Calculated properties

compound	space group	system	theory	remark	result
the aqueous cleavage of the Nb-N bond of NbO(OH)2-NHNbO(OH)2 (a cluster model of the oxidised surface of a nitride of Nb) by OH⁻	-	3 further explicit waters, etchant at 1 mol/L, hydrolysis	ωB97M-V/C-PCM//B3LYP-D4	this method missed its lab check; the metal has fewer neighbors than in many solids, so may react far more easily than its film; the metal may hold too few waters; ωB97M-V's barriers on metals are below measured ones; forms with a further bridge, which can be much lower, were left out	effective activation Gibbs energy at 25 °C (maximum rise above the lowest preceding minimum, reactants included) 61.9 kJ mol⁻¹; common logarithm of the transition-state theory (TST) rate per bond per second in 1 molar etchant at 25 °C 2.0
vacancy-compensated Sc-doped Pca2₁ Hf$_{0.25}$Zr$_{0.75}$O$_2$, Sc on 6.25% of cation sites and vacancies on 1.56% of O sites	-	cell and ions relaxed to zero stress, single Zr$_{23}$Hf$_7$Sc$_2$O$_{63}$ SQS cell	DFT-LDA	not checked against measurements	Hill average of the bulk modulus, K$_H$ 225 GPa; G$_H$ 105 GPa
hydroxylated monoclinic ZrO$_2$($\bar{1}$11) with 4.5 bridging OH nm⁻²	-	reaction OH* + BuPO3H2 → O2P(OH)Bu* + H2O (BuPO3H2 = butylphosphonic acid), lateral cell area 1.33 nm², under 10 Pa of gas	transition-state theory on optB88-vdW//r2SCAN+rVV10	r2SCAN+rVV10 missed its lab check on sticking probabilities; an upper limit; no saddle was found; with estimated vibrations	log10 of the probability of reaction per gas-surface collision at 250 °C 0.0
gaseous Pt(PF3)3	-	name: tris(trifluorophosphine)platinum	B2GP-PLYP-D3(BJ)//ωB97X-D3(BJ)	not checked against measurements	ionization energy without geometry relaxation 9.81 eV; first adiabatic ionization energy 8.48 eV; electron affinity at the fixed neutral geometry 1.32 eV; adiabatic electron affinity (EA_a) 1.72 eV; anion VDE 2.10 eV
low-density amorphous InGaZnO$_4$ (5.53 g/cm³)	-	O atom (bonded to 1 In and 2 Ga at 1.83 to 2.22 Å), undefected host, quenched structure no. 3	HSE06 on r2SCAN geometries	such values missed their lab check; a learned potential made the glass	electric quadrupole coupling constant C_Q of the O-17 nucleus 4.89 MHz
substitutional Si at the Ni site 3.8 Å below the surface of Si-terminated NiSi$_2$(111)	-	-	rev-vdW-DF2	-	Si height above the topmost atoms of the clean surface -3.71 Å; off-center displacement of Si 0.10 Å; Si-to-nearest-Si distance 2.46 Å; Si Bader charge -0.08 e; largest shift in a host atom's position 0.24 Å
β-Si3N4(0001) with 6.0 NH2 and 6.0 NH per nm²	-	band of the antisymmetric deformation of CH3 bonded to Si (2 modes per cell) at the reacting site after the step N-H* + SiMe2(NMe2)2 → N-SiMe(NMe2)2* + CH4, 1.5 nm² cell	GGA-PBEsol	not checked against measurements; the product may have lower forms; rough, from few k-points	in-plane infrared intensity I$_x$ + I$_y$ per cell 3.5 km/mol
molybdenite (MoS$_2$)	P6$_3$/mmc, hexagonal	Bi replacing Mo	G₀W₀@r2SCAN + r2SCAN+rVV10 relaxation energies	spin-orbit coupling matters here, and is left out; not converged with the cell's size; not checked against measurements	(0/−) CTL above the VBM 0.53 eV
shorted metal-ferroelectric-metal structure of Pca2_1 Hf$_{0.5}$Zr$_{0.5}$O$_2$(001) with Mo(110) as top and bottom electrodes	-	8 cation planes thick, ordered alloy, bcc Mo strained to fit the film, abrupt single-domain model, polarization counted from cubic fluorite, with Nb in place of all the outermost cations and 1/2 O added for each outermost cation at its top interface, polarized toward the top interface	LDA on r2SCAN+rVV10 geometries	not checked against measurements	electric field across the film thickness (negative when opposing the polarisation) -0.1 MV/cm
bare W(110)	-	reaction [S]* + Mo(MeCp)(CO)2(NO) → [S]Mo(MeCp)(CO)(NO)* + CO (Mo(MeCp)(CO)2(NO) = dicarbonyl(methylcyclopentadienyl)(nitrosyl)molybdenum) at a full inhibitor layer of butanethiol (bound by BuSH → C4H9* + S* + ½ H2; 2.7 per nm²), 1.48 nm² cell	r2SCAN+rVV10	-	d(Mo–S) of the reacting pair at the TS 2.77 Å; d(Mo–C) of the reacting pair at the TS 2.58 Å
YAl3N4	Cm	Cu on Y's site, an ordered alloy	r2SCAN with HSE06 band edges	such peaks were too low in GaN; this method missed its lab check on levels	E$_{em}$ (radiative e⁻ capture, initial charge 0) 1.49 eV
single gas-phase pair of neutral Y and Nb atoms	-	state: lowest found, energy reference: free atoms	scalar-relativistic PBE0	not checked against measurements; the basis may hold a barely bound electron too tightly	E$_{int}$ at R = 0.35 Å 6585.8 eV
interstitial molecular O$_2$ in amorphous In-Ga-Zn-O with In:Ga:Zn of 5:1:3	-	at a site beside a void where it rests at charge -1 as a superoxide ion, with O bonded to In at 2.46 Å, and O bonded to Zn at 2.09 Å, Zn at 2.16 Å	HISS	a learned potential made the glass; not checked against measurements, and a related check on crystals missed; one site in one model	(−/2−) CTL below the CBM 0.57 eV
tetragonal (P42/nmc) ZrO2 with Ti on 6.25% of the cation sites	-	clamped to the polar phase's (111) plane at +3% biaxial strain, in its own lowest orientation, one quasi-random Zr30Ti2O64 cell	r2SCAN+rVV10	this method missed its lab check; the polar phase is strongly distorted; the tetragonal cell is distorted, and is tetragonal only on average	energy referenced to the polar Pca21 film -6.5 meV per formula unit
(10$\bar{1}$4)-oriented MgCl$_2$ surface	-	reaction MgI* + Cl* + HI(g) → MgI2* + HCl(g) at a top Mg atom (originally bonded to 5 Cl), 1.56 nm^2 surface supercell	HSE06-D3(BJ)//r2SCAN+rVV10	not checked against measurements	ΔE of ligand uptake -0.02 eV
Si	-	interstitial Ta, spin magnetic moments of 1 and 0 μB in charge states 0 and -1, respectively	r²SCAN	such barriers missed their lab check, and real ones can be far lower	classical barrier for electron capture at charge state 0 (configuration-coordinate diagram) 0.01 eV; Marcus activation energy for electron capture by the defect in charge state 0 0.01 eV; Marcus-theory energy barrier to hole capture, initial charge -1 1.44 eV